Calculated properties

gas-phase reaction Cu(acac)2 → Cu(CH3C(O)CHCO)(acac) + CH3, acac: acetylacetonate by r2SCAN+rVV10//PBE0-D3(BJ) (remark: not checked against measurements) => reaction enthalpy at 298 K 294.2 kJ/mol
BN [F-43m], interstitial Ni, with the pure elements as reservoirs by hybrid DFT (HSE06) (remark: a lower state may be missing; a hybrid suits this metal reservoir poorly; not checked against measurements) => formation energy with Fermi level in mid gap 12.06 eV, most stable charge with Fermi level in mid gap 0.00 e, formation energy with Fermi level at valence band top (charge +2) 8.48 eV, formation energy with Fermi level at valence band top (charge +1) 10.14 eV, formation energy with Fermi level at valence band top (charge 0) 12.06 eV, formation energy with Fermi level at valence band top (charge -2) 23.08 eV
SnS-structured monolayer SnSe, at +2% strain along the armchair axis with the other axis held, in a form with the polar displacement turned along the zigzag axis, on the polar form's lattice by r2SCAN+rVV10 (remark: not checked against measurements) => energy relative to the polar form 113.04 meV per 4-atom cell
bare Pt(111) surface, reaction Ru(tmm)(CO)3 → Ru(tmm)(CO)2* + CO* (Ru(tmm)(CO)3 = tricarbonyl(trimethylenemethane)ruthenium), 1.07 nm² cell, gas at 10 Pa by transition-state theory on rev-vdW-DF2//r2SCAN+rVV10 (remark: this method missed its lab check on sticking probabilities; its electronic state is in doubt; the adsorbed molecule has a nearly broken bond; the product can fall back, so it assumes a further step that takes 1 s) => log10 of the net rate per site in s⁻¹, ignoring competing reactions (150 °C) 0.1, log10 of the net rate per site in s⁻¹, ignoring competing reactions (250 °C) 0.4, log10 of the net rate per site in s⁻¹, ignoring competing reactions (350 °C) 0.7, log10 of the net rate per site in s⁻¹, ignoring competing reactions (450 °C) 0.8
BH(NH₂)₂(g) dissociating to BH(NH₂)(g) and NH₂(g) by r2SCAN-D4//ωB97X-D3(BJ) (remark: not checked against measurements) => bond dissociation energy at 0 K 5.21 eV
RhCl(CO)₂* → RhCl(CO)* + CO* on Rh(111) precovered with 11.9 H atoms/nm², 1.01 nm² cell by harmonic transition-state theory on r2SCAN+rVV10//rev-vdW-DF2 (remark: the same calculation in rev-vdW-DF2 missed its lab check on clean surfaces' barriers; the slab's lower magnetic state isn't used; may be too fast, as any rise to the separated fragments isn't counted) => log10 of the forward rate constant in s⁻¹ (200 °C) 11.4, log10 of the forward rate constant in s⁻¹ (300 °C) 11.6, log10 of the forward rate constant in s⁻¹ (400 °C) 11.8, log10 of the reaction probability per collision from the gas (300 °C, if the layer doesn't block it) 0.0
In3AlAs4 [P-43m], interstitial W, an ordered alloy by r2SCAN+rVV10 (remark: the spin is unsure; a lower state may be missing) => unpaired electrons (charge +3) 3, unpaired electrons (charge +1) 3, unpaired electrons (charge 0) 0.0, local moment on the W atom (charge +3, in its PAW sphere) 2.27 μB, local moment on the W atom (charge +1, in its PAW sphere) 2.02 μB
peroxy linkage formed by self-trapped holes (charge state +2) in an amorphous oxide of In and Zn in the atomic ratio 2:1, on atoms within a few Å of an O site at the top of the valence band, originally bonded to In at 2.02 Å, In at 2.03 Å, Zn at 2.34 Å by DFT (r2SCAN) (remark: a learned potential made the glass; not checked against measurements, and a related check on crystals missed; one site in one model; includes a lasting rearrangement of the glass; the holes would rather be in the valence band) => transition level below conduction band (+2/0) 0.96 eV, transition level above valence band (+2/0) -0.17 eV
one Mo atom on free-standing monolayer 1H-MoSe2 with one Mo vacancy by r2SCAN+rVV10 (remark: this method missed its lab check) => binding energy (at its deepest site, against the free atom, positive if bound) 12.13 eV, energy relative to the free atom (at the transition state for passing through) -4.45 eV, energy relative to bulk Mo (at its deepest site) -6.14 eV, energy relative to bulk Mo (at the transition state for passing through) 1.55 eV, energy relative to an adatom on the pristine sheet (at its deepest site) -11.16 eV, energy relative to an adatom on the pristine sheet (at the transition state for passing through) -3.48 eV
isolated system of one neutral hydrogen atom and one neutral rubidium atom, lowest electronic state found, relative to the separate atoms by scalar-relativistic r2SCAN (remark: not checked against measurements) => interaction energy (0.05 Å apart) 7144.1 eV, interaction energy (0.07 Å apart) 4478.1 eV, interaction energy (0.1 Å apart) 2631.0 eV, interaction energy (0.125 Å apart) 1835.6 eV, interaction energy (0.15 Å apart) 1336.3 eV, interaction energy (0.2 Å apart) 770.2 eV
amorphous Al₂O₃ with 7.2×10¹⁴ OH/cm², full inhibitor layer of trimethoxy(phenyl)silane (bound by SiPh(OMe)3 + H* → SiC8H11O2* + CH4O), 1.11 nm² cell, 2.7 molecules per nm² by r2SCAN+rVV10 (remark: one patch of a glass that a learned potential made; sensitive to the site; the full layer is bonded otherwise than a lone molecule; the slab has a lower form) => mean length of the Si-O bonds to the surface 1.61 Å, mean Bader charge of a molecule's largest adsorbed fragment 0.81 e, change in the cell's dipole moment from the uninhibited surface (positive if its positive end points outward) 0.38 e Å
Hf₀.₅Zr₀.₅O₂ (polar orthorhombic, No. 29) doped with Y and Ta on 6.25% and 6.25% of the cation sites respectively, stress-free, one quasi-random Hf14Zr14Y2Ta2O64 cell, uniform polarization reversal with oxygen crossing the cation planes, through Pbcm by r2SCAN+rVV10 => volume per cation site (at the transition state) 32.87 Å³, calculated band gap (at the transition state) 4.19 eV
the reaction Ni(acac)* + H* → Ni* + Hacac* on Ni/Si-terminated NiSi(111), Hacac: acetylacetone (enol), acac: acetylacetonate by harmonic transition-state theory on optB88-vdW//rev-vdW-DF2 (remark: the same calculation in rev-vdW-DF2 missed its lab check on barriers; the barrier may be far too high, as the path may not begin at the reactant's lowest pose) => log10 of the forward rate constant in s⁻¹ (200 °C, per site at unit coverages) -1.9, log10 of the forward rate constant in s⁻¹ (300 °C, per site at unit coverages) 1.0, log10 of the forward rate constant in s⁻¹ (400 °C, per site at unit coverages) 3.0, log10 of the backward rate constant in s⁻¹ (300 °C, per site at unit coverages) 9.9
amorphous SiO₂ with a surface OH concentration of 4.1 × 10¹⁴ cm⁻², etch step (*O)SiF3 + CH2F2(g) → *OCH2F + SiF4(g) (CH2F2 breaking the last Si-O back bond; once the site has reacted with 2 HF), at the Si that starts bonded to F at 1.56, F at 1.57, F at 1.57 and O at 1.60 Å, whose 1.60 Å bond breaks, 1.45 nm² cell by HSE06-D3(BJ)//r2SCAN+rVV10 (remark: one patch of a glass that a learned potential made; one site of one small amorphous model; the surface is metastable, as it has a lower form) => calculated gap of the thin slab with its surface states (before the step) 7.52 eV, highest occupied level of the slab (before the step, relative to vacuum) -9.15 eV, lowest unoccupied level of the slab (before the step, relative to vacuum) -1.62 eV, calculated gap of the thin slab with its surface states (at the transition state) 3.95 eV, calculated gap of the thin slab with its surface states (after the step, with any gaseous product gone) 7.31 eV, highest occupied level of the slab (after the step, with any gaseous product gone, relative to vacuum) -8.73 eV
otherwise H-covered Si(001)-2×1, with its top two layers of Ge, reaction Cl* + H* → HCl(g) (recombinative desorption; both atoms leave one Ge atom) with both atoms from the first of two neighbouring top atoms that aren't dimerised (GeH-Cl and GeH-H), 2.36 nm² cell by rev-vdW-DF2//r2SCAN+rVV10 (remark: not checked against measurements) => reaction energy (to the separated products) 1.11 eV, reaction energy (to the adsorbed products, before desorption) 0.92 eV, desorption energy of the gaseous product 0.18 eV
amorphous phase of In-Ga-Zn-O with 2:1:1 cation stoichiometry, O atom (bonded to 4 In; 2.46 Å from the defect) at interstitial H (charge -1; as a hydroxyl; nearest metals Zn at 2.3 Å, In at 2.6 Å, In at 2.7 Å, In at 3.0 Å and In at 3.0 Å) by HSE06 on r2SCAN geometries (remark: such values missed their lab check; a learned potential made the glass; it may ionize in a larger cell; metals trap two of the electrons, and in HSE06 such forms are almost never as stable as charge +1; the sign means little, as η is near 1) => quadrupole coupling C_Q of ¹⁷O 3.31 MHz
interstitial H near the interface of SiO₂ on Si₀.₇₅Ge₀.₂₅(001) strained to Si, 0.9 Å into the Si0.75Ge0.25 from interface 2, bonded to 2 Si at charge +1, bonded to 1 Si at charge -1 by hybrid DFT (HSE06) (remark: one site in one model; this method missed its lab check) => isotropic Si-29 hyperfine coupling of the atom with the most spin (charge state 0) -121.9 MHz
bixbyite yttrium oxide, fluorine interstitial by DD-RSH-CAM (remark: a lower state may be missing; the guest may have taken a host atom's site; a further charge may be stable; this method missed its lab check) => highest stable charge 1 e
perovskite (BaZrO₃)_8 containing 2 substitutional Ca at Ba positions, one quasi-random cell, stress-free, space group Pmm2, pseudocubic axes a ≤ b ≤ c by PBEsol on r2SCAN+rVV10 geometries (remark: not checked against measurements) => mean Born effective charge of Zr along a 6.04 e, mean Born effective charge of Zr along b 5.97 e, mean Born effective charge of Zr along c 6.03 e, mean Born effective charge of O along a -2.90 e, mean Born effective charge of O along b -2.88 e, mean Born effective charge of O along c -2.92 e
gas-phase dissociative electron attachment e⁻ + ZrF4(PMe3) → ZrF3(PMe3)⁻ + F by r2SCAN-D4//ωB97X-D3(BJ) (remark: not checked against measurements; a ground state's spin is unsure) => thermochemical threshold energy at 0 K 6.46 eV
rutile SnO2 [P42/mnm], P on Sn's site, charge +1, no free-carrier scattering, 1e20 defects/cm³ by HSE06 (partly with r2SCAN force constants) + T-matrix and Boltzmann transport (remark: the same calculation in r2SCAN missed its lab check on dopants that give free carriers; the defect's scattering is probably a little low) => lattice thermal conductivity at 300 K (perpendicular to c) 31.7 W/(m K), lattice thermal conductivity at 300 K (along c) 45.6 W/(m K)
anosovite-type tantalum(V) nitride, cobalt interstitial by DFT (r2SCAN) => distance from the Co atom to its nearest neighbour, N (charge +4) 2.00 Å, distance from the Co atom to its nearest neighbour, N (charge +3) 2.02 Å, distance from the Co atom to its nearest neighbour, N (charge +1) 2.01 Å, distance from the Co atom to its nearest neighbour, N (charge 0) 2.00 Å
diffusion of the Ru vacancy along the Σ7 (321)[-111] symmetric tilt grain boundary in CsCl-type RuAl by DFT-PBEsol (remark: not checked against measurements) => segregation energy from the same defect in bulk RuAl (negative if bound) -1.05 eV
zirconium monotelluride [P-6m2], r2SCAN structure by hybrid DFT (HSE06) (remark: its Fermi surface is small, so slight doping could change this greatly) => ballistic conductance per area (across the (0001) plane) 0.0484 ×10¹⁵ S/m², ballistic conductance per area (across the (10-10) plane) 0.0397 ×10¹⁵ S/m², ballistic conductance per area (across the (11-20) plane) 0.0401 ×10¹⁵ S/m², ballistic conductance per area (across the (10-11) plane) 0.0486 ×10¹⁵ S/m²